Calculated properties

With PBEsol, we obtain for an In_Hg center in ordered Cd0.5Hg0.5Te in P3121, #152 (1 out of 9) a computed E_gap (HOMO-LUMO) of 0.000 eV and a computed largest gap near EF of 0.535 eV.

Calculations on the (110) Ba8Ca surface in I4/mmm, #139 (film thickness 9.0 Å) with HISS yield a computed band gap of 0.00 eV.

With r2SCAN, we obtain for Ti substituting for Nb (site 1 of 6) in Nb4AsP3 in Pmm2 (1 in 16) a computed E_gap (HOMO-LUMO) of 0.000 eV.

Calculations on a Cd_Tl center in AgCl6Na2Tl in R3, #146 (1 out of 4) with PBEsol yield a computed largest gap near EF of 1.652 eV and a computed E_gap (HOMO-LUMO) of 0.000 eV.

With LDA, we obtain for a Cd_Zn center (site 4 of 7) in S4Se3Zn7 in Cm, #8 (1 out of 14) (remark: doubtful: it includes the strain energy of another functional's geometry) a ΔE_sub of 0.62 eV.

Calculations on Cl substituting for S (3-fold site) in MgTi4S8 in R-3m (1 in 32) with PBEsol yield an average DOS within approximately ±0.4 eV of the Fermi level of 0.452 states/eV per atom.

Calculations on a Fe_Mn center (8-fold site) in Mn3Ti2W in P4/mmm, #123 (doped with 16.7% iron) with r2SCAN yield a net spin magnetic moment per cell of 0.001 μ_B and a max. atomic spin moment ms of 0.001 μ_B.

With PBEsol, we obtain for Hg substituting for In (site 1 of 2) in Y3Sc3In2N8 in Pm (1 in 4) a ΔE_sub of 2.66 eV.